Calculated properties

Formula  Symmetry  Theory  Result
monoclinic Se3 Zr2  C2/c, no. 15  r2SCAN meta-GGA  shortest Zr–Se distance 2.66 Å
YCuGa2  Cmcm  r2SCAN meta-GGA  distance between nearest gallium atoms 2.56 Å; shortest Cu–Ga distance 2.61 Å; shortest Y–Cu distance 2.93 Å
Sc2Pd5Sn  Pbam  r2SCAN meta-GGA  shortest Pd–Sn distance 2.71 Å; shortest Sc–Pd distance 2.73 Å; distance between nearest palladium atoms 2.82 Å
triclinic Fe2 K1 O6  P-1, no. 2  r2SCAN+U  distance between nearest oxygen atoms 1.22 Å; shortest Fe–O distance 1.76 Å; shortest K–O distance 2.66 Å
cubic Fe1 Mn1 Np1 U1  F-43m, no. 216  r2SCAN meta-GGA  shortest Np–Fe distance 2.77 Å; shortest U–Mn distance 2.77 Å; shortest U–Np distance 2.77 Å
Co3(P2O7)2  P21/c  r2SCAN+U  shortest P–O distance 1.51 Å; shortest Co–O distance 1.91 Å
cubic Ga5 O12 Sm3  Ia-3d, no. 230  r2SCAN meta-GGA  shortest Ga–O distance 1.85 Å; shortest Sm–O distance 2.39 Å
monoclinic Ag1 Ga1 N1 Sr2  P21/m, no. 11  r2SCAN meta-GGA  shortest Ga–N distance 1.88 Å; shortest Sr–N distance 2.56 Å; shortest Ag–Ga distance 2.61 Å
ScCuGe  P63/mmc  r2SCAN meta-GGA  shortest Cu–Ge distance 2.37 Å; shortest Sc–Cu distance 2.91 Å
orthorhombic Fe1 Ga2 Pt5  Cmmm, no. 65  r2SCAN meta-GGA  shortest Fe–Pt distance 2.58 Å; shortest Pt–Ga distance 2.67 Å
monoclinic Cl8 K1 Pb2 Tl1  P2/m, no. 10  r2SCAN+rVV10  shortest Tl–Cl distance 2.60 Å; shortest Pb–Cl distance 2.80 Å; shortest K–Cl distance 3.00 Å
monoclinic Er2 Na3 S6 Tb1  C2/m, no. 12  r2SCAN meta-GGA  shortest Er–S distance 2.72 Å; shortest Tb–S distance 2.75 Å; shortest Na–S distance 2.89 Å
monoclinic B1 Ba4 O12 Re2  Cm, no. 8  r2SCAN meta-GGA  shortest B–O distance 1.38 Å; shortest Re–O distance 1.76 Å; shortest Ba–O distance 2.66 Å
cubic Co2 P1  Fm-3m, no. 225  r2SCAN meta-GGA  shortest Co–P distance 2.21 Å
hexagonal ordered Ba0.5Ca0.5Au2  P6/mmm, no. 191  r2SCAN meta-GGA  distance between nearest gold atoms 2.75 Å; shortest Ca–Au distance 3.19 Å; shortest Ba–Au distance 3.56 Å
orthorhombic Cs3B3O4(OH)4·2H2O  Cmc21, no. 36  r2SCAN meta-GGA  shortest H–O distance 0.97 Å; shortest B–O distance 1.36 Å; shortest Cs–O distance 2.88 Å
cubic F6 Mn1 Rb2 V1  Fm-3m, no. 225  r2SCAN+U  shortest V–F distance 2.10 Å; shortest Mn–F distance 2.12 Å; shortest Rb–F distance 2.98 Å
tetragonal La4 Sb2 Sn1  I-42d, no. 122  r2SCAN+rVV10  shortest La–Sb distance 3.22 Å; shortest La–Sn distance 3.23 Å
tetragonal Ga1 P1 Ti4  P4/mcc, no. 124  r2SCAN meta-GGA  distance between nearest gallium atoms 2.49 Å; distance between nearest phosphorus atoms 2.49 Å; shortest Ti–P distance 2.57 Å
triclinic Ba2 Pd1 Sr8  P-1, no. 2  r2SCAN meta-GGA  shortest Sr–Pd distance 3.01 Å; distance between nearest strontium atoms 4.22 Å; shortest Ba–Sr distance 4.36 Å
tetragonal La3 N1 Zn1  P4/mbm, no. 127  r2SCAN+rVV10  shortest La–N distance 2.54 Å; shortest La–Zn distance 3.25 Å
tetragonal Hf1 O4 Sn1  I-4m2, no. 119  r2SCAN meta-GGA  shortest Sn–O distance 2.05 Å; shortest Hf–O distance 2.06 Å
hexagonal Al2 C1 In1  P63/mmc, no. 194  r2SCAN meta-GGA  shortest Al–C distance 2.08 Å; shortest In–Al distance 3.05 Å
NbW3  P4/mmm  r2SCAN meta-GGA  shortest Nb–W distance 2.77 Å; distance between nearest tungsten atoms 2.77 Å
YScNi2  Amm2  r2SCAN meta-GGA  distance between nearest nickel atoms 2.47 Å; shortest Sc–Ni distance 2.67 Å; shortest Y–Ni distance 2.77 Å
hexagonal C2 Hf4 P1 Sn1  P-6m2, no. 187  r2SCAN meta-GGA  shortest Hf–C distance 2.29 Å; shortest Hf–P distance 2.62 Å; shortest Hf–Sn distance 3.07 Å
rhombohedral Al1 H6 Li1 Na2  R-3, no. 148  r2SCAN meta-GGA  shortest Al–H distance 1.74 Å; shortest Li–H distance 1.94 Å; shortest Na–H distance 2.32 Å
Y2Pt2Zn15  R-3m  r2SCAN meta-GGA  distance between nearest zinc atoms 2.53 Å; shortest Pt–Zn distance 2.66 Å; shortest Y–Pt distance 2.91 Å
rhombohedral Ag1 In1 La1 Pd1  R3m, no. 160  r2SCAN meta-GGA  shortest Pd–In distance 2.76 Å; shortest La–Pd distance 2.86 Å; shortest Ag–In distance 2.98 Å
tetragonal Ba5 Ga1 I4  I4/m, no. 87  r2SCAN+rVV10  shortest Ba–Ga distance 3.26 Å; shortest Ba–I distance 3.50 Å
monoclinic Ni1 O6 Po1 Sr2  C2/m, no. 12  r2SCAN+U  shortest Po–O distance 2.04 Å; shortest Ni–O distance 2.06 Å; shortest Sr–O distance 2.50 Å
monoclinic I7 In5 Mn1  Cm, no. 8  r2SCAN+U+rVV10  shortest Mn–I distance 2.72 Å; shortest In–I distance 3.19 Å